{"formula": "K₂TiCl₄", "sg": "Pbam", "xc": "r²SCAN+U", "volume per atom [Å³ per atom]": 27.7}
{"formula": "Ra₂Ba₂O(O₂)₃", "sg": "Pmma", "xc": "r²SCANh", "calculated band gap Eg [eV]": 3.87}
{"formula": "YRu₂Si₂", "sg": "I4/mmm", "xc": "r2SCAN", "volume per atom [Å³ per atom]": 16.6}
{"formula": "CaAs₂O₆", "sg": "P3̄1m", "xc": "r²SCAN+rVV10", "bulk modulus B [GPa]": 138}
{"formula": "SmIrIn", "sg": "Pnma", "xc": "r2SCAN", "theoretical density [g/cm³]": 11.56, "energy relative to competing phases [meV atom⁻¹]": -12, "density of states at the Fermi level [per eV per atom]": 0.55}
{"formula": "BeSnAs₂", "sg": "Pna2₁", "xc": "r2SCAN", "theoretical density [g/cm³]": 5.18, "energy relative to competing phases [meV atom⁻¹]": 9, "E_coh [eV atom⁻¹]": 3.43}
{"formula": "KMg₁₂O₁₀F₅", "sg": "P4/mmm", "xc": "r2SCAN", "enthalpy of formation [eV atom⁻¹]": -3.14}
{"formula": "Ag3InSb2S6", "sg": "R3", "xc": "r²SCAN+rVV10", "net magnetic moment μ [Bohr magnetons per atom]": 0.00}
{"formula": "Sc₇HfW₁₁SbO₄₈", "sg": "P1", "xc": "HSE06", "calculated direct band gap [eV]": 4.97, "calculated band gap with SOC [eV]": 4.87}
{"formula": "CaFe₂O₄ (calcium ferrite)", "sg": "Pnma", "experiment": "band gap = 1.9 eV (orthorhombic)", "xc": "r²SCAN+U", "calculated direct band gap [eV]": 1.89}
{"formula": "ZnBeSe₂", "sg": "Pmc2₁", "xc": "HSEsol", "calculated direct band gap [eV]": 3.29, "calculated band gap with SOC [eV]": 3.22, "theoretical density [g/cm³]": 4.96, "energy relative to competing phases [meV atom⁻¹]": 30}
{"formula": "Li₂Al₂TiSi₃O₁₂", "sg": "P2₁", "xc": "r2SCAN", "net magnetic moment μ [Bohr magnetons per atom]": 0.00}